Calculated properties

Ge₅S₃Se₂ (C2/m, #12); DFT (PBEsol) (remark: without LO-TO splitting); maximum zone-center phonon frequency (no LO-TO splitting): 212 cm-1
Mg₂Zn₃S₄Te (R3m, #160), -0.75% biaxial strain in the (0001) plane; DFT (PBEsol); strain energy: 0.924 meV per atom; average in-plane stress (tensile positive): -0.894 GPa
AgBa₂TlI₆ (R3, #146); DFT (PBEsol); orientationally averaged effective hole mass (harmonic average): 0.800 m_e; Voigt–Reuss–Hill shear modulus: 3.51 GPa; Young's modulus E in the Hill approximation: 9.90 GPa; elastic stiffness coefficient c11: 24.35 GPa; elastic stiffness coefficient c12: 18.09 GPa
chalcopyrite-ordered InGaAs₂; HSE06 hybrid DFT; mass per unit volume: 5.432 g/cm3; mean nearest-neighbour distance: 2.512 Å; lattice parameter along the a axis: 5.905 Å; c lattice constant: 11.73 Å; mean nearest-neighbour (NN) distance of arsenic for a coordination number of 4: 2.554 Å